Calculated properties

At the PET-OMAD-S (machine-learned potential) level, trigonal AuCu2Cl3 in P-3m1 shows a ΔEf of -0.11 eV atom⁻¹.